Sr2SnPbH12 (R-3, rhombohedral) | RPA@r2SCAN | energy of mixing ΔE_mix (reference states: SrPbH6 and SrSnH6, both in space group R-3): -0.373 meV per atom